trigonal KSbTeSe (#156) by r²SCAN+rVV10 shifted to the HSE06 gap => calculated E_onset − Eg 0.57 eV, direct absorption edge (α = 10 μm⁻¹) 1.97 eV, 589 nm absorption coefficient due to k-conserving transitions 18 per μm, ideal PCE at 0.5 μm absorber thickness (direct transitions only) 16.5 %
BaSI (C2/m) by r²SCAN+rVV10 shifted to the HSE06 gap => calculated E_onset − Eg 1.00 eV, direct absorption edge (α = 10 μm⁻¹) 5.17 eV, 589 nm absorption coefficient due to k-conserving transitions 0.00 per μm, ideal PCE at 0.5 μm absorber thickness (direct transitions only) 2.6 %
orthorhombic ZnPuO4 (#30) by r²SCAN shifted to the HSE06 gap => calculated E_onset − Eg 0.36 eV, direct absorption edge (α = 10 μm⁻¹) 2.75 eV, 589 nm absorption coefficient due to k-conserving transitions 0.00 per μm, ideal PCE at 0.5 μm absorber thickness (direct transitions only) 8.8 %
monoclinic Na2AgNpO6 (#12) by r²SCAN shifted to the HSE06 gap (remark: Its Ag is formally divalent, but has no moment here. Opposed spins weren't tried, and may lie lower and have a far wider gap, so this state and its values may be false) => calculated E_onset − Eg 0.38 eV, direct absorption edge (α = 10 μm⁻¹) 2.28 eV, 589 nm absorption coefficient due to k-conserving transitions 0.051 per μm, ideal PCE at 0.5 μm absorber thickness (direct transitions only) 15.2 %
triclinic CuMn2(PO4)3 (#2) by r²SCAN+U shifted to the HSE06 gap => calculated E_onset − Eg 0.09 eV, direct absorption edge (α = 10 μm⁻¹) 3.31 eV, 589 nm absorption coefficient due to k-conserving transitions 0.00 per μm, ideal PCE at 0.5 μm absorber thickness (direct transitions only) 10.8 %
Cs2CuMnS4 (Fddd) by r²SCAN+rVV10 shifted to the HSE06 gap => calculated E_onset − Eg 0.19 eV, direct absorption edge (α = 10 μm⁻¹) 1.09 eV, 589 nm absorption coefficient due to k-conserving transitions 10 per μm, ideal PCE at 0.5 μm absorber thickness (direct transitions only) 23.4 %
K3Li3As2 (R-3m) by r²SCAN+rVV10 shifted to the HSE06 gap => calculated E_onset − Eg 0.22 eV, direct absorption edge (α = 10 μm⁻¹) 2.52 eV, 589 nm absorption coefficient due to k-conserving transitions 4.3 per μm, ideal PCE at 0.5 μm absorber thickness (direct transitions only) 22.3 %
Ca2MnCrO6 (P-1) by r²SCAN+U shifted to the HSE06 gap => calculated E_onset − Eg 0.09 eV, direct absorption edge (α = 10 μm⁻¹) 2.23 eV, 589 nm absorption coefficient due to k-conserving transitions 3.8 per μm, ideal PCE at 0.5 μm absorber thickness (direct transitions only) 20.1 %
orthorhombic FeAm2SbO7 (#74) by r²SCAN+U shifted to the HSE06 gap => calculated E_onset − Eg 0.09 eV, direct absorption edge (α = 10 μm⁻¹) 2.55 eV, 589 nm absorption coefficient due to k-conserving transitions 0.00 per μm, ideal PCE at 0.5 μm absorber thickness (direct transitions only) 16.5 %
K2TcI2Br4 (C2/m) by r²SCAN+rVV10 shifted to the HSE06 gap => calculated E_onset − Eg 0.06 eV, direct absorption edge (α = 10 μm⁻¹) 2.48 eV, 589 nm absorption coefficient due to k-conserving transitions 0.00 per μm, ideal PCE at 0.5 μm absorber thickness (direct transitions only) 14.2 %
trigonal Ca3Bi2 (#164) by r²SCAN+rVV10 shifted to the HSE06 gap => calculated E_onset − Eg 0.45 eV, direct absorption edge (α = 10 μm⁻¹) 2.02 eV, 589 nm absorption coefficient due to k-conserving transitions 19 per μm, ideal PCE at 0.5 μm absorber thickness (direct transitions only) 23.6 %
monoclinic Tl3Tm2ScTe6 (#12) by r²SCAN+rVV10 shifted to the HSE06 gap (remark: 4f levels left out) => calculated E_onset − Eg 1.22 eV, direct absorption edge (α = 10 μm⁻¹) 2.47 eV, 589 nm absorption coefficient due to k-conserving transitions 1.2 per μm, ideal PCE at 0.5 μm absorber thickness (direct transitions only) 8.4 %
rhombohedral FrTbTe2 (#166) by r²SCAN+rVV10 shifted to the HSE06 gap (remark: 4f levels left out) => calculated E_onset − Eg 0.80 eV, direct absorption edge (α = 10 μm⁻¹) 2.76 eV, 589 nm absorption coefficient due to k-conserving transitions 0.00 per μm, ideal PCE at 0.5 μm absorber thickness (direct transitions only) 6.3 %
monoclinic Rb2Hg2SnTe4 (#12) by r²SCAN+rVV10 shifted to the HSE06 gap => calculated E_onset − Eg 0.48 eV, direct absorption edge (α = 10 μm⁻¹) 1.94 eV, 589 nm absorption coefficient due to k-conserving transitions 11 per μm, ideal PCE at 0.5 μm absorber thickness (direct transitions only) 16.1 %
orthorhombic LaMnN2 (#59) by r²SCAN shifted to the HSE06 gap => calculated E_onset − Eg 0.47 eV, direct absorption edge (α = 10 μm⁻¹) 1.91 eV, 589 nm absorption coefficient due to k-conserving transitions 15 per μm, ideal PCE at 0.5 μm absorber thickness (direct transitions only) 21.0 %
triclinic Pd2OF2 (#1) by r²SCAN shifted to the HSE06 gap => calculated E_onset − Eg 0.23 eV, direct absorption edge (α = 10 μm⁻¹) 1.65 eV, 589 nm absorption coefficient due to k-conserving transitions 21 per μm, ideal PCE at 0.5 μm absorber thickness (direct transitions only) 25.8 %